L12 NaPb3, at the r2SCAN equilibrium geometry
functional: LAK + Boltzmann transport with a constant mean free path
remark: the same calculation in r2SCAN missed its lab check
ordinary Hall effect (OHE) coefficient at 295 K (weak field, negative for electrons): -1.04 ×10⁻¹⁰ m³/C